DFT results

According to optPBE-vdW, a (010)-oriented surface of SnCoTi (space group Pnma) (8.1 Å film) has a work function of 4.3 eV.
At the DFT-LDA level, Hg substituting for Ga in GaBAs2 (space group I-42d) (1 in 16) shows a computed maximum gap around the Fermi energy of 0.758 eV and a computed electronic gap between occupied and empty levels of 0.000 eV.
According to r2SCAN+SOC, a (001)-oriented surface of WTi4 (space group P21/m) (6.9 Å film) has a near-Fermi-level density of states (DOS, window half-width ≈ 0.2 eV) of 1.327 states/eV per atom.
At the mBEEF level, a (010)-oriented surface of CuNiZr2 (space group P21/m) (4.1 Å film) (remark: doubtful: it includes the strain energy of another functional's geometry) shows a γ_surf of 1.7 J m-2.
According to HSE, a gallium substitutional on germanium in La10Ge3As3 (space group P-62m) (1 in 6) (remark: doubtful: it includes the strain energy of another functional's geometry) has an energy of substitution of 0.8 eV.
At the r²SCAN level, the neutral copper vacancy (site 4 of 4) in Cu3Sr (space group C2/m) (36-atom cell) shows an average outward displacement of the defect's nearest neighbors of 0.113 Å and a largest displacement of a host atom of 0.233 Å.
At the r²SCAN level, Cd5S4Se (space group R-3m) shows a lattice parameter a of 3.889 Å and a length of lattice vector c of 47.64 Å.
At the r²SCAN level, neutral hydrogen at an interstitial site in ZnRh2LaSi (space group P4/nmm) (30-atom cell, from the pure elements) shows a defect formation energy of 0.1 eV.
At the r²SCAN level, the neutral silver vacancy (next to 12 Ag) in CuAg7 (space group Cmmm) (32-atom cell) (remark: doubtful) shows a near-Fermi-level density of states (DOS, window half-width ≈ 0.4 eV) of 0.248 states/eV per atom.
At the r²SCAN level, Sn3ZnO4 (space group Amm2) shows a harmonic mean of the directional hole effective masses of 0.788 m₀.
According to GGA-PBEsol, a (0001)-oriented surface of RuBa3N3 (space group P63/m) (8.2 Å film) has a near-Fermi-level density of states (DOS, window half-width ≈ 0.2 eV) of 1.138 states/eV per atom.
At the HSE level, a (100)-oriented surface of ZnHg2Cd2Se5 (space group I-4m2) (6.4 Å film) shows an E_vac − E_VBM of 5.7 eV.
At the HSE level, barium metastannate (space group R-3) shows a formation enthalpy of -2.2 eV atom⁻¹.
According to r²SCAN, a phosphorus substitutional on selenium in CdY2Se4 (space group I41/amd) (1 in 16) (remark: doubtful: it includes the strain energy of another functional's geometry) has an energy of substitution of 2.8 eV.
According to PET-MAD-S 1.6+D3(BJ) (machine-learned potential), GaCuZn2S4 (space group I-42m) has a G_Hill of 32.67 GPa, a Hill-averaged Young's modulus of 86.14 GPa, a stiffness matrix element C11 of 104.3 GPa, a stiffness matrix element C12 of 65.69 GPa, a stiffness matrix element C13 of 66.60 GPa and a stiffness matrix element C33 of 104.9 GPa.
According to MACE-MPA-0 (machine-learned potential), Pd2K4TeSe3 (space group Cm) has a cell volume per atom of 30 Å³ per atom.
According to HISS+SOC, a (010) film of KLi2Sb (about 14 Å thick (on the ordered crystal's own axes), with Na for the outermost Li) has a conduction band minimum below the vacuum level of 1.2 eV.
At the HSE level, a selenium substitutional on oxygen (site 3 of 5) in B-type scandium sesquioxide (1 in 27) shows an energy of substitution of 5.6 eV.
At the CAM-B3LYP level, Bi2C3N6 (space group R-3c) shows a computed energy band gap of 5.5 eV.
At the r2SCAN+D3(BJ)-ATM level, In4AgY5 (space group P4/mmm) shows a near-Fermi-level density of states (DOS, window half-width ≈ 0.4 eV) of 0.619 states/eV per atom.
According to r²SCAN, the neutral silver vacancy (next to 9 Ag and 3 Au) in Ag3Au (space group C2/m) (36-atom cell, Ag-rich) has a defect formation energy of 0.8 eV.
According to HSE, Ga2Al2PSb3 (space group Pmm2) (remark: doubtful) has a harmonic mean of the directional hole effective masses of 0.305 m₀.
According to HSE, a palladium substitutional on platinum in Al2CuPtRu2 (space group P4/mmm) (1 in 4) has a near-Fermi-level density of states (DOS, window half-width ≈ 0.4 eV) of 0.640 states/eV per atom.
At the r²SCAN level, the neutral vanadium vacancy in Ga3Zn3V (space group R-3m) (28-atom cell) shows a near-Fermi-level density of states (DOS, window half-width ≈ 0.4 eV) of 0.349 states/eV per atom.